First-principles data

At the PBEsol level, MgPdCuSi (space group F-43m, no. 216) shows an average DOS within approximately ±0.2 eV of the Fermi level of 0.263 states/eV per atom, an average v_F of 9.651 10⁵ m/s, a Hill-averaged shear modulus G_H of 28.14 GPa, a VRH-averaged elastic modulus E of 78.82 GPa, a second-order elastic constant C11 of 148.7 GPa and a second-order elastic constant C12 of 123.6 GPa.
According to HSE03, Ag5Sn (space group R32, no. 155) has an average DOS within approximately ±0.2 eV of the Fermi level of 0.255 states/eV per atom.
At the PBEsol level, PbSn (space group Pmna, no. 53) shows an average DOS within approximately ±0.2 eV of the Fermi level of 0.199 states/eV per atom.
At the r2SCAN level, ordered MnSb0.2As0.8 (space group Immm, no. 71) shows an average DOS within approximately ±0.2 eV of the Fermi level of 0.293 states/eV per atom, a spin polarization around the Fermi energy of 63.24 % and a maximum local spin moment of 4.170 μ_B.
According to LAK, Hf2CSb (space group R-3m, no. 166) has an average DOS within approximately ±0.2 eV of the Fermi level of 0.452 states/eV per atom and an average v_F of 5.741 10⁵ m/s.
According to PBEsol, BaAu2PbTe4 (space group I222, no. 23) (keeping the BaAu2GeTe4 lattice) (remark: doubtful: it relaxed to a cell whose proportions differ from the given one's by over 8%) has an average DOS within approximately ±0.2 eV of the Fermi level of 0.371 states/eV per atom.
According to HSE06, TaMoVCrC2 (space group P4mm, no. 99) (uniaxial strain ε = -2% along [110]) has an average DOS within approximately ±0.2 eV of the Fermi level of 0.414 states/eV per atom, a total energy per atom referenced to zero strain of 9.040 meV/atom and a uniaxial normal stress (compression negative) of -13.29 GPa.
At the HSE06 level, AgSn (space group Pmma, no. 51) (keeping the AgAl lattice) shows an average DOS within approximately ±0.2 eV of the Fermi level of 0.318 states/eV per atom and an average v_F of 10.49 10⁵ m/s.